{"compound": "Si self-diffusion along the Σ19 (331)[1-10] symmetric tilt grain boundary in diamond-cubic Si", "system": "charge 0", "method": "PBEsol", "remark": "not checked against measurements; not relaxed in its magnetic state", "E_m of the Si vacancy along [1-10] [eV]": 0.83, "E_m of the Si vacancy along [11-6] [eV]": 1.30}
{"compound": "θ-Al2O3", "space_group": "C2/m", "system": "Al-site vacancy paired with N incorporated on the O sublattice (V_{Al}–N_{O}), charge +4, at a 3-fold site of O, Cs symmetry, local vibrational mode: the 3rd highest of 3, mostly of atoms other than the defect's N", "method": "PBEsol at r²SCAN's lattice", "remark": "its lab check passed, but had no case like this; the structure may be metastable in r2SCAN", "harmonic vibrational frequency (100-site supercell, single k-point) [cm⁻¹]": 1075}
{"compound": "a shorted capacitor of wurtzite Al0.67Sc0.33N (0001) between Mo(110) electrodes", "system": "8 cation planes thick, ordered alloy with zigzag chains of the rarer cation, bcc Mo strained to fit the film, abrupt single-domain model, with Ru in place of the metal of the electrode's first plane at its top interface, polarized away from the top interface", "method": "LDA on r²SCAN+rVV10 geometries", "remark": "the same calculation in HSE06 missed its lab check; an electrode reconstructed", "E_C − E_F at the interface that the polarisation points away from [eV]": 1.26, "electron barrier height for polarization directed toward the interface [eV]": 1.04, "hole injection barrier at the electrode from which the polarization points away [eV]": 1.46, "Schottky barrier for holes Φ_Bp (P toward the contact) [eV]": 1.68}
{"compound": "indium zinc oxide (amorphous, 2 In per 1 Zn)", "system": "In atom (bonded to 6 O; 3.53 Å from the defect) at an O vacancy holding one H (charge +1; as H on metal; the missing O was bonded to 3 In and 1 Zn; nearest metals Zn at 2.0 Å, In at 2.1 Å, In at 2.2 Å, In at 2.8 Å and In at 3.5 Å)", "method": "r2SCAN", "remark": "such values missed their lab check, which had only other elements; a learned potential made the glass", "¹¹⁵In nuclear quadrupole coupling constant (C_Q) [MHz]": -112, "EFG asymmetry parameter η": 0.61}
{"compound": "monoclinic HfO2", "space_group": "P21/c", "system": "Cu interstitial paired with Sc incorporated on the Hf sublattice (Cu_{i}–Sc_{Hf}), charge +1, spin 1/2, about C1 symmetry, nucleus: Cu with 4 O at 1.90 to 1.93 Å, 1 Sc at 2.51 Å and 1 Hf at 2.59 Å, part of the defect and with the most spin", "method": "PBEsol on HSE06 geometries", "remark": "transition-metal guests' couplings missed their lab check; the orbital term is left out, and may be large", "anisotropic part (A∥ − A_iso)/2 of the ⁶³Cu hyperfine interaction [MHz]": -206}
{"compound": "loss of one Cl atom from adsorbed SiCl2CH3 to the Si/Ti-terminated Ti5Si3(0001) surface, leaving SiClCH3* and Cl*", "method": "optB88-vdW//rev-vdW-DF2", "remark": "the same calculation in rev-vdW-DF2 missed its lab check; the program warned about an electronic state; no saddle was found on the path", "top of the proposed energy profile, referenced to the adsorbed reactant [eV]": 0.56}
{"compound": "bare Cu2O(111)", "system": "C atom (in CH3; bonded to 3 H, and to O of the surface) of reacted GaMe3 (split into C2H6Ga (on O) and CH3O (with O from the slab, with no bond to the surface)), coverage 0.81 per nm²", "method": "HSE06 ΔSCF on r²SCAN+rVV10 geometries", "remark": "not checked against measurements; another termination may be more stable; the surface is metastable, as it has a lower form; includes a rearrangement of the slab; other products may be lower; less sure, as electrons probably drifted into a level that the hole pulls down", "C 1s binding energy shift with respect to C bound to 3 H and one Ga in gaseous trimethylgallium [eV]": 1.55}
{"compound": "TiAl", "space_group": "P4/mmm", "system": "Cl bound to the Ti vacancy, 4 Ti and 4 Al neighbouring Cl, after migration of one Al from its own sublattice to that of Ti", "method": "r2SCAN", "remark": "run without spin, though r2SCAN would give the crystal moments", "lowest of the three local vibrational mode energies of Cl (host atoms fixed) [meV]": 28, "Cl vibrational energy ħω (middle of three modes, frozen host lattice) [meV]": 28, "highest Cl vibrational frequency ħω in the rigid-lattice approximation [meV]": 29}
{"compound": "hydroxylated rutile SnO2(110), with 4.7 terminal OH and 4.7 bridging OH per nm²", "system": "ordered monolayer of the aminosilane C14H16F17NSi (O-H* + R-SiMe2(NMe2) → O-SiMe2R* + HNMe2, R = 1H,1H,2H,2H-perfluorodecyl), 2.33 molecules per square nanometre, with 1 in the computational cell", "method": "rev-vdW-DF2", "remark": "this kind of calculation missed its lab check; sensitive to the slab's thickness", "monolayer height, measured from the uncoated surface's highest atom to the molecules' highest atom with H omitted [Å]": 11.5}
{"compound": "monoclinic (P21/c) Hf0.25Zr0.75O2 with Al on 12.5% of the cation sites and compensating vacancies on 3.12% of the O sites", "system": "stress-free, one quasi-random Zr21Hf7Al4O62 cell", "method": "LDA", "remark": "not checked against measurements; a more distorted form of the stress-free polar phase is lower", "energy relative to the polar orthorhombic Pca2_1 phase [meV per formula unit]": -47.1}
{"compound": "indium gallium oxide (amorphous, 1 In per 2 Ga)", "system": "O atom (bonded to 2 In and 1 Ga; 2.66 Å from the defect) at interstitial H (charge -1; as H on metal; nearest metals Ga at 1.6 Å, In at 1.9 Å, Ga at 2.9 Å, Ga at 3.3 Å and In at 3.6 Å)", "method": "r2SCAN", "remark": "not checked against measurements; a learned potential made the glass; usually not the lowest form at this charge; without the cell's charged background, about 0.2 eV higher per unit of positive charge; with the core hole its sign may differ", "O 1s binding energy shift without final-state effects, relative to the O average in the defect-free film [eV]": -0.60, "O 1s binding energy shift in the initial-state approximation, relative to the same atom without the defect [eV]": -0.36}
{"compound": "Fe substituting for Ga at the 180° domain wall on (21-30) in wurtzite GaN", "system": "an IDB* broken by a kink at every 2.5 cells, which steps forward by shifting these kinks along, carrying one defect of charge 0 on every 87 Å² of wall", "method": "r²SCAN+rVV10", "remark": "not checked against measurements", "E_a for the wall step through the defect, easier direction [eV]": 1.018, "energy barrier for the domain wall to step through the defect in the harder direction [eV]": 1.020, "overall activation energy for the domain wall to cross the defect, easier direction [eV]": 1.219, "overall energy barrier for the domain wall to pass the defect, harder direction [eV]": 1.219, "total barrier to moving the same area of domain wall with no defect present [eV]": 1.138}
{"compound": "a-In–Ga–Zn–O with cation ratio In:Ga:Zn = 1:2:1", "system": "Ga atom (bonded to 4 O; 3.13 Å from the defect) at an O vacancy (charge 0; the missing O was bonded to 1 In and 2 Ga; nearest metals Ga at 1.5 Å, Ga at 1.6 Å, In at 2.3 Å, Zn at 2.9 Å and Zn at 2.9 Å)", "method": "LAK on r²SCAN geometries", "remark": "such values missed their lab check; a learned potential made the glass", "C_Q(⁷¹Ga) [MHz]": -8.0}
{"compound": "polar dissociation of an isolated Ni(CO)2(N2) molecule to Ni(CO)(N2)⁻ and CO⁺ by electron impact", "method": "CCSD(T)//ωB97X-D3(BJ)", "remark": "not checked against measurements; some of this molecule's thresholds have a large triples correction; spin-contaminated", "thermochemical threshold at 0 K [eV]": 15.22}
{"compound": "(100) HfF4 with one additional HfF4 unit", "system": "reaction HfH2* + F* + H2(g) → HfH3* + HF(g) at the added Hf atom (originally bonded to 6 F), 1.52 nm² supercell", "method": "rev-vdW-DF2//r²SCAN+rVV10", "remark": "not checked against measurements", "reaction energy of the ligand's uptake [eV]": 1.93}
{"compound": "gas-phase dissociative ionization e⁻ + SnCl2(NMe3) → SnCl(NMe3) + Cl⁺ + 2 e⁻", "method": "CCSD(T)//ωB97X-D3(BJ)", "remark": "not checked against measurements", "thermochemical threshold at 0 K [eV]": 17.06}